| crystal | symmetry | system | theory | remark | E_surf [J/m^2] |
|---|---|---|---|---|---|
| orthorhombic perovskite LaVO3 | - | (100)-oriented surface, slab thickness = 5.5 Å | HSE06 | not the ground state; doubtful: it includes the strain energy of another functional's geometry | 1.33 |
| tetragonal Al1 Nb2 Ru3 | P4/mmm, No. 123 | (110)-oriented surface, slab thickness = 6.6 Å | MACE-MPA-0 (machine-learned potential) | - | 1.97 |
| Cu2CdSiS3Se | Cm | (010) surface, 7.7 Å film | r²SCAN | - | 0.58 |
| monoclinic Nb1 Ta3 V1 | C2/m, No. 12 | (100)-oriented surface, slab thickness = 19.8 Å | HSE12s | doubtful: it includes the strain energy of another functional's geometry | 2.80 |
| tetragonal Au2 Ba1 Ga1 Mg1 | I-4m2, No. 119 | (100)-oriented surface, slab thickness = 4.4 Å | vdW-DF-C09 | doubtful: it includes the strain energy of another functional's geometry | 1.10 |
| Na2PtS2 | Immm | (010) surface, 9.9 Å film | rev-vdW-DF2 | doubtful: it includes the strain energy of another functional's geometry | 0.63 |
| SrCoTeO5 | C2/c | (110) surface, 10.4 Å film | r2SCAN+rVV10 | doubtful: it includes the strain energy of another functional's geometry | 0.92 |
| rhombohedral Hf1 P2 Sc1 | R-3m, No. 166 | (11-20)-oriented surface, slab thickness = 12.9 Å | SevenNet-l3i5 (machine-learned potential) | - | 1.35 |
| orthorhombic Mn1 Ti1 V2 | Immm, No. 71 | (100)-oriented surface, slab thickness = 7.3 Å | LDA | doubtful: it includes the strain energy of another functional's geometry | 3.04 |
| tetragonal Ag1 Si2 Sr1 Zn1 | I-4m2, No. 119 | (100)-oriented surface, slab thickness = 8.5 Å | r²SCAN | - | 1.03 |
| monoclinic Au5 In4 Ni1 | C2/m, No. 12 | (010)-oriented surface, slab thickness = 8.0 Å | PBEsol | - | 0.83 |
| tetragonal Bi4 Hf5 | I4/m, No. 87 | (001)-oriented surface, slab thickness = 5.7 Å | HSE06 | doubtful: it includes the strain energy of another functional's geometry | 1.14 |
| MnFe3Co2 | Cmmm | (010) surface, 6.0 Å film | PBEsol | - | 2.77 |
| hexagonal Fr1 Sc1 Se2 | P6_3/mmc, No. 194 | (11-20)-oriented surface, slab thickness = 10.0 Å | HSE06 | - | 0.32 |
| Cu8Ge | I4/mmm | (100) surface, 7.6 Å film | r²SCAN | - | 1.61 |
| Ga3N2P | Cmc21 | (110) surface, 10.2 Å film | r²SCAN | - | 1.10 |
| TiMoSn | I4/mmm | (110) surface, 6.7 Å film | SevenNet-0 (machine-learned potential) | - | 1.36 |
| rhombohedral N1 Np2 Sb1 | R-3m, No. 166 | (11-20)-oriented surface, slab thickness = 10.0 Å | MACE-MPA-0 (machine-learned potential) | - | 1.01 |
| tetragonal B2 C1 Co2 Gd1 | I4/mmm, No. 139 | (100)-oriented surface, slab thickness = 3.5 Å | r²SCAN | doubtful: it includes the strain energy of another functional's geometry | 2.32 |
| orthorhombic Cd1 Mg2 S2 Se1 | Cmc2_1, No. 36 | (010)-oriented surface, slab thickness = 7.1 Å | LDA | doubtful: it includes the strain energy of another functional's geometry | 0.54 |
| orthorhombic In2W3O12 | - | (100)-oriented surface, slab thickness = 13.5 Å | HSE06 | - | 0.34 |
| CaY2Ru | P4/mmm | (110) surface, 12.0 Å film | r²SCAN | - | 0.99 |
| monoclinic Ag7 Au2 Ga2 | C2/m, No. 12 | (110)-oriented surface, slab thickness = 4.6 Å | LDA | doubtful: it includes the strain energy of another functional's geometry | 1.30 |
| cubic Mg1 S2 | Pa-3, No. 205 | (001)-oriented surface, slab thickness = 9.1 Å | PBEsol | - | 0.48 |
| trigonal Al3 Zn2 | P-3m1, No. 164 | (10-10)-oriented surface, slab thickness = 9.7 Å | PBEsol | - | 1.03 |
| trigonal Cu1 Pd2 Sc3 | P-3m1, No. 164 | (10-10)-oriented surface, slab thickness = 8.0 Å | PBEsol | - | 1.52 |
| monoclinic Co4 Ir1 Rh2 | C2/m, No. 12 | (100)-oriented surface, slab thickness = 8.5 Å | r²SCAN | doubtful: it includes the strain energy of another functional's geometry | 2.26 |
| Zn2GeTe4 | I-42m | (101) surface, 16.0 Å film | WC | doubtful: it includes the strain energy of another functional's geometry | 0.33 |
| ScIrBi | F-43m | (110) surface, 11.3 Å film | PBEsol | - | 1.19 |
| rhombohedral Al2 Nb2 Ti3 | R-3m, No. 166 | (0001)-oriented surface, slab thickness = 6.7 Å | AM05 | doubtful: it includes the strain energy of another functional's geometry | 2.59 |
| tetragonal Ru4 Sc1 Sn6 | I-42m, No. 121 | (001)-oriented surface, slab thickness = 14.6 Å | r2SCAN+D3(BJ) | - | 1.83 |
| Y2PdAg | P4/mmm | (110) surface, 5.0 Å film | PET-MAD-S 1.6 (machine-learned potential) | - | 1.01 |